Calculated properties

HSE06 hybrid DFT gives cubic MgSc2Au (Fm-3m) a volume of 21 Å³/atom. OFR2 gives tetragonal RuPb2 (I4/mcm) (at 1.5 GPa) a volume of 21 Å³/atom.